Simulation summary

bare cubic TaN(100), distorted versus amorphous SiO2 with 4.1 OH per nm², initial uptake of Mo(CO)6 with no inhibitor, precursor at 10 Pa | transition-state theory on rev-vdW-DF2//r2SCAN+rVV10 (no better than guessing on published processes) (remark: this method missed its lab check on sticking probabilities; first steps on ideal surfaces, not a film's selectivity; one patch of a glass that a learned potential made; the slab has a lower form; this approach missed its lab check on selectivity; uptake on TaN(100) may be too high) | log₁₀ of the uptake selectivity ratio, TaN(100) over SiO2, at 150 °C 11.6 | log₁₀ of the uptake selectivity ratio, TaN(100) over SiO2, at 250 °C 10.3 | log₁₀ of the uptake selectivity ratio, TaN(100) over SiO2, at 350 °C 9.3